Computed values

Calculations on polar o-Hf0.5Zr0.5O2 with 3.12% of the cations replaced by Ca and 1.56% of the O sites left vacant as compensation (clamped to the polar phase's (001) plane at -3% biaxial strain, in its own lowest orientation, one quasi-random Zr16Hf15CaO63 cell) with r²SCAN+rVV10 yield an average AIM (Bader) charge of Ca of 1.57 e, an average AIM (Bader) charge of Hf of 2.72 e, an average AIM (Bader) charge of Zr of 2.68 e and an average AIM (Bader) charge of O of -1.35 e.
With r²SCAN+rVV10, we obtain for polar o-HfO2 with 6.25% of the cations replaced by Ca and 3.12% of the O sites left vacant as compensation ((111) film at 0% biaxial strain, one quasi-random Hf30Ca2O62 cell) an average AIM (Bader) charge of Ca of 1.58 e, an average AIM (Bader) charge of Hf of 2.72 e and an average AIM (Bader) charge of O of -1.37 e.
Calculations on t-Hf0.5Zr0.5O2:Ca (P42/nmc) with 6.25% Ca on the cation sublattice and 3.12% charge-compensating V_O on the O sublattice (clamped to the polar phase's (001) plane at -2% biaxial strain, in its own lowest orientation, one quasi-random Hf15Zr15Ca2O62 cell) with r²SCAN+rVV10 (remark: the tetragonal cell is distorted, and is tetragonal only on average) yield an average AIM (Bader) charge of Ca of 1.60 e, an average AIM (Bader) charge of Hf of 2.72 e, an average AIM (Bader) charge of Zr of 2.69 e and an average AIM (Bader) charge of O of -1.36 e.
Calculations on t-ZrO2:Ca (P42/nmc) with 9.38% Ca on the cation sublattice and 4.69% charge-compensating V_O on the O sublattice (stress-free, one quasi-random Zr29Ca3O61 cell) with r²SCAN+rVV10 yield an average AIM (Bader) charge of Ca of 1.59 e, an average AIM (Bader) charge of Zr of 2.69 e and an average AIM (Bader) charge of O of -1.36 e.